Computed values

Task: estimate the rev-vdW-DF2 result for Al(CH3)Cp adsorbed on Al/Cu-terminated θ-CuAl2(101).
Answer: shortest bond from adsorbate Al to surface Cu 2.31 Å, shortest bond from adsorbate Al to surface Al 3.01 Å, shortest bond from adsorbate C to surface Al 2.37 Å, longest Al-C bond length within the adsorbate 2.50 Å and longest C-C bond length within the adsorbate 1.44 Å